Simulation summary

gas-phase oxidative insertion of Ir(Me-amd)(CO)2 into HCl to form IrH(Me-amd)Cl(CO)2, Me-amd: N,N'-dimethylacetamidinate by ωB97M-V//ωB97X-D3(BJ) (remark: this method missed its lab check on transition metals' reaction enthalpies; the path may end in a higher isomer of the product) → reaction Gibbs energy Δ_rG at 100 °C and 1 bar -19.7 kJ/mol, reaction Gibbs energy Δ_rG at 200 °C and 1 bar -3.8 kJ/mol, reaction Gibbs energy Δ_rG at 300 °C and 1 bar 12.0 kJ/mol, reaction Gibbs energy Δ_rG at 400 °C and 1 bar 27.6 kJ/mol